DFT results

When Au3Cs6BrCl2 (C2/m, no. 12) is calculated with r2SCAN+rVV10, the calculated electronic band gap is 3.15 eV.
When VSe3 (P21/m, no. 11) is calculated with r2SCAN+rVV10, the calculated electronic band gap is 0.00 eV.